First-principles data

r²SCAN, with faces that a learned potential relaxed and DFT didn't run on Ti3BiTe in P21/m finished: formation energy of a 5 nm nanoparticle from MLIP-relaxed slabs (no DFT relaxation) = -0.275 eV/atom
r2SCAN run on Ag2F5Hg in C2/c finished: incompressibility = 48 GPa
r2SCAN run on C2TiZr2 in C2/m, hydrogen interstitial (H_i) finished: binding energy (BE) of one additional H atom = 0.94 eV, relaxation volume Ω_rel of an interstitial hydrogen atom = 0.3 Å^3, net spin moment change of the simulation cell after inserting one hydrogen atom = 0.00 μ_B
RPBE run on BMo4Zr9 in P63/mmc, (10-10) surface plane (remark: on the first side of (10−10), with the saddle 0.11 eV below the gas) finished: RPBE activation energy for NH3 dissociation from the gas phase = 0.00 eV